Simulation summary

* boron–selenium neutral-atom pair in isolation, lowest-lying state found, measured from the free-atom dissociation limit: scalar-relativistic ωB97M-V (remark: not checked against measurements) two-body interaction energy at 1.4 Å separation -1.301 eV, two-body interaction energy at 1.5 Å separation -3.338 eV